Si-site-doped SiGe (F-43m) with 3.7×10²⁰ Sb atoms per cm³ (1.56% of that sublattice) (atomically ordered alloy, neutral dopants on a regular lattice, r2SCAN cell of the dopant-free crystal, SOC off) was studied in TASK on r²SCAN geometries (remark: not checked against measurements), where its Fermi level relative to the conduction band minimum of the undoped host at the same electron concentration with a jellium background equals 0.148 eV. Within TASK on r²SCAN geometries, Si (Fd-3m) with As on 1.56% of the Si sites (7.7×10²⁰ cm⁻³) (periodic array of neutral dopants, at the undoped r2SCAN lattice, no spin-orbit coupling) (remark: not checked against measurements) is found to have a Fermi level relative to the conduction band minimum of the undoped host at the same electron concentration with a jellium background of 0.248 eV. Within r2SCAN, In2O3:W (Ia-3, [W] = 9.5×10²⁰ cm⁻³, 3.12% of In sites) (ordered array of neutral impurities, 6 nearest-neighbor O, pure host's r2SCAN lattice, local symmetry 2, spin-orbit coupling neglected) (remark: not checked against measurements; another form is close in energy, and other methods may prefer it) is found to have a rigid-band Fermi level above the CBM of the pristine host at the same electron density of 1.207 eV and a rigid-band density of states at the Fermi level of the undoped host at the same electron concentration of 1.6e+21 per eV per cm³. Within TASK on r²SCAN geometries, Ge (Fd-3m) with P on 1.85% of the Ge sites (8.1×10²⁰ cm⁻³) (periodic array of neutral dopants, at the undoped r2SCAN lattice, no spin-orbit coupling, conduction band edge taken at L) (remark: not checked against measurements; the band is ill-defined at some k-points; the Fermi level is uncertain; the sampled k-points may miss some valleys) is found to have a Fermi energy measured from the bottom of the conduction band of 0.464 eV. Ge (Fd-3m) with P on 1.56% of the Ge sites (6.8×10²⁰ cm⁻³) (periodic array of neutral dopants, at the undoped r2SCAN lattice, no spin-orbit coupling, conduction band edge taken at L) was studied in TASK on r²SCAN geometries (remark: not checked against measurements; the sampled k-points may miss some valleys), where its Fermi level relative to the conduction band minimum of the undoped host at the same electron concentration with a jellium background equals 0.419 eV. antimony-doped silicon (Fd-3m) with a substitutional dopant concentration of 3.9×10²⁰ cm⁻³ (0.781 at.%) (periodic neutral impurities, r2SCAN lattice of the undoped host, spin-orbit coupling neglected) was studied in LAK on r²SCAN geometries (remark: not checked against measurements), where its Fermi energy measured from the bottom of the conduction band equals 0.156 eV. SiC (polytype 3C, space group F-43m, dopant P, Si-site dopant occupancy 3.7%, concentration 1.8×10²¹ cm⁻³) (periodic neutral impurities, r2SCAN lattice of the undoped host, spin-orbit coupling neglected) was studied in LAK on r²SCAN geometries (remark: not checked against measurements), where its Fermi level relative to the conduction band minimum of the undoped host at the same electron concentration with a jellium background equals 0.699 eV. Within LAK on r²SCAN geometries, SiGe (F-43m) with Bi on 0.926% of the Si sites (2.2×10²⁰ cm⁻³) (ordered alloy, periodic array of neutral dopants, at the undoped r2SCAN lattice, no spin-orbit coupling) (remark: not checked against measurements) is found to have a rigid-band Fermi level above the CBM of the pristine host at the same electron density of 0.103 eV and a rigid-band density of states at the Fermi level of the undoped host at the same electron concentration of 3.3e+21 per eV per cm³. In2O3 (Ia-3) at a substitutional Cl doping level of 1.9×10²¹/cm³ (4.17% of O positions) (periodic neutral impurities, r2SCAN lattice of the undoped host, spin-orbit coupling neglected) was studied in TASK on r²SCAN geometries (remark: not checked against measurements), where its Fermi energy measured from the bottom of the conduction band equals 1.584 eV. Within TASK on r²SCAN geometries, P6_3mc GaN with a substitutional Ge_Ga concentration of 6.1×10²⁰ cm⁻³ (1.39% of Ga sites) (periodic neutral impurities, r2SCAN lattice of the undoped host, spin-orbit coupling neglected) (remark: not checked against measurements) is found to have a Fermi energy measured from the bottom of the conduction band of 0.940 eV. Ta-doped InGaZnO4 (R3m, 11.1% of Ga sites substituted, 1.4×10²¹ cm⁻³) (Ga and Zn ordered into separate layers, periodic impurities in the neutral charge state, lattice vectors from r2SCAN before doping, SOC off) was studied in HSE06 on r²SCAN geometries (remark: not checked against measurements), where its rigid-band Fermi level above the CBM of the pristine host at the same electron density equals 1.896 eV and its rigid-band density of states at the Fermi level of the undoped host at the same electron concentration equals 3e+21 per eV per cm³. InGaZnO4 (R3m) with H on 1.56% of the O sites (7.7×10²⁰ cm⁻³) (crystal with Ga and Zn in separate layers, periodic array of neutral dopants, site beside 1 Ga and 3 Zn, at the undoped r2SCAN lattice, no spin-orbit coupling) was studied in TASK on r²SCAN geometries (remark: not checked against measurements), where its rigid-band Fermi level above the CBM of the pristine host at the same electron density equals 0.918 eV and its rigid-band density of states at the Fermi level of the undoped host at the same electron concentration equals 1.5e+21 per eV per cm³. Within TASK on r²SCAN geometries, 4H-SiC (P63mc) with P on 2.08% of the C sites (1.0×10²¹ cm⁻³) (periodic array of neutral dopants, site beside 4 Si (hexagonal), at the undoped r2SCAN lattice, site symmetry 3m, no spin-orbit coupling) (remark: not checked against measurements; another form is close in energy, and other methods may prefer it) is found to have a Fermi energy measured from the bottom of the conduction band of 0.358 eV. Ge-doped InGaZnO4 (R3m, 25% of In sites substituted, 3.1×10²¹ cm⁻³) (Ga and Zn ordered into separate layers, periodic impurities in the neutral charge state, lattice vectors from r2SCAN before doping, SOC off) was studied in TASK on r²SCAN geometries (remark: not checked against measurements), where its Fermi level relative to the conduction band minimum of the undoped host at the same electron concentration with a jellium background equals 1.933 eV. 3C-SiC:P (F-43m, 0.926% of Si sites, [P] = 4.5×10²⁰ cm⁻³) (periodic neutral impurities, r2SCAN lattice of the undoped host, spin-orbit coupling neglected) was studied in LAK on r²SCAN geometries (remark: not checked against measurements), where its Fermi energy measured from the bottom of the conduction band equals 0.290 eV. Within TASK on r²SCAN geometries, 4H-SiC (P63mc) with a substitutional P concentration of 1.3×10²¹/cm³ (2.78% of C lattice sites) (periodic supercell, dopant charge state q = 0, h site next to 4 Si, undoped r2SCAN cell parameters, site point group 3m, SOC not included) (remark: not checked against measurements; another form is close in energy, and other methods may prefer it) is found to have a Fermi energy measured from the bottom of the conduction band of 0.393 eV. Within LAK on r²SCAN geometries, P6_3mc ZnO with a substitutional F_O concentration of 8.8×10²⁰ cm⁻³ (2.08% of O sites) (periodic neutral impurities, r2SCAN lattice of the undoped host, spin-orbit coupling neglected) (remark: not checked against measurements) is found to have a Fermi energy measured from the bottom of the conduction band of 1.014 eV. Within TASK on r²SCAN geometries, SiC (polytype 3C, space group F-43m, dopant As, C-site dopant occupancy 6.25%, concentration 3.0×10²¹ cm⁻³) (periodic neutral impurities, r2SCAN lattice of the undoped host, spin-orbit coupling neglected) (remark: not checked against measurements) is found to have a Fermi level relative to the conduction band minimum of the undoped host at the same electron concentration with a jellium background of 1.040 eV. GaAs (F-43m) with Ge on 6.25% of the Ga sites (1.4×10²¹ cm⁻³) (periodic array of neutral dopants, at the undoped r2SCAN lattice, no spin-orbit coupling) was studied in LAK on r²SCAN geometries (remark: not checked against measurements), where its rigid-band Fermi level above the CBM of the pristine host at the same electron density equals 0.701 eV and its rigid-band density of states at the Fermi level of the undoped host at the same electron concentration equals 8.1e+21 per eV per cm³. Within LAK on r²SCAN geometries, P42/mnm SnO2 with [F_O] = 1.1×10²¹ cm⁻³ (2.08% of O sites) (periodic neutral impurities, r2SCAN lattice of the undoped host, spin-orbit coupling neglected) (remark: not checked against measurements) is found to have a Fermi level relative to the conduction band minimum of the undoped host at the same electron concentration with a jellium background of 1.253 eV. Ti-substituted R3m InGaZnO4 (Ga-site fraction 6.25%, dopant density 7.7×10²⁰ cm⁻³) (Ga and Zn ordered into separate layers, periodic impurities in the neutral charge state, lattice vectors from r2SCAN before doping, SOC off) was studied in TASK on r²SCAN geometries (remark: not checked against measurements; dopant states pin the Fermi level, so the carrier count is an estimate), where its rigid-band Fermi level above the CBM of the pristine host at the same electron density equals 0.857 eV and its rigid-band density of states at the Fermi level of the undoped host at the same electron concentration equals 1.4e+21 per eV per cm³. ZnO (P63mc) with H on 2.78% of the O sites (1.2×10²¹ cm⁻³) (periodic array of neutral dopants, at the undoped r2SCAN lattice, site symmetry 3m, no spin-orbit coupling) was studied in TASK on r²SCAN geometries (remark: not checked against measurements; another form is close in energy, and other methods may prefer it), where its rigid-band Fermi level above the CBM of the pristine host at the same electron density equals 1.139 eV and its rigid-band density of states at the Fermi level of the undoped host at the same electron concentration equals 2e+21 per eV per cm³. P-4m2 Si3Ge with 2.5×10²⁰ As atoms/cm³ occupying 2.08% of the Ge positions (atomically ordered alloy, neutral dopants on a regular lattice, r2SCAN cell of the dopant-free crystal, SOC off) was studied in r2SCAN (remark: not checked against measurements; the sampled k-points may miss some valleys), where its Fermi energy measured from the bottom of the conduction band equals 0.253 eV. 3C-SiC (F-43m) with P on 3.12% of the Si sites (1.5×10²¹ cm⁻³) (periodic array of neutral dopants, at the undoped r2SCAN lattice, no spin-orbit coupling) was studied in HSE06 on r²SCAN geometries (remark: not checked against measurements), where its Fermi level relative to the conduction band minimum of the undoped host at the same electron concentration with a jellium background equals 0.668 eV.